Crystal	Space group	Case	Functional	Remark	Result
tiemannite (mercury selenide)	-	(110) facet, slab thickness = 4.3 Å	DFT-LDA	-	E_vac − E_CBM 4.52 eV
ordered Ga₀.₅Al₀.₅P	P4̄m2, No. 115	neutral P interstitial (Pᵢ), simulation box of 32 atoms	DFT (PBE)	doubtful	total magnetic moment per cell 0.925 μ_B
AgAl₄(101̄1) surface	R3̄m, No. 166	slab thickness = 10.0 Å	vdW-DF2	doubtful: it includes the strain energy of another functional's geometry	E_surf 0.60 J/m²
CuNiSn₈	C222, No. 21	-	PET-OMat-S (machine-learned potential)	-	formation energy -0.05 eV/atom
ordered Sn₀.₅Ge₀.₅(001) surface	Pmma, No. 51	H-capped slab of thickness 6.3 Å	DFT (PBE)	-	E_vac − E_CBM 4.38 eV
ordered Mg₀.₂₅Zn₀.₇₅O(112̄0) surface	R3m, No. 160	slab thickness = 4.8 Å	r2SCAN meta-GGA	-	valence band maximum below the vacuum level 5.77 eV
ordered W₀.₅Mo₀.₅Te₂	P6̄m2, No. 187	-	HSE06@PBE	-	theoretical largest gap near E_F 1.148 eV; theoretical HOMO-LUMO gap 1.148 eV
ScAlSe3	P3m1	Sn substituting for Al, 1 in 7	r2SCAN+D3(BJ)	-	substitution energy 2.24 eV